Calculated properties

* SnSeO [P31, #144], -1% isotropic strain within the (0001) plane: GGA-PBEsol calculated min. direct gap 1.238 eV